Simulation summary

crystal  space group  case  method  calculated VBM–CBM gap [eV]  measured
orthorhombic strontium stannate (SrSnO3)  Imma  (001) in-plane biaxial strain of -1.5%  HSE06@PBE  3.26  unstrained SrSnO3 (orthorhombic, Pnma): optical gap = 3.88 eV (powder, UV-Vis reflectance)